Computed values

When alpha-quartz silica is calculated with vdW-DF-C09 (remark: doubtful: it includes the strain energy of another functional's geometry), the total-energy difference E − E_P21 is -55.10 meV/atom.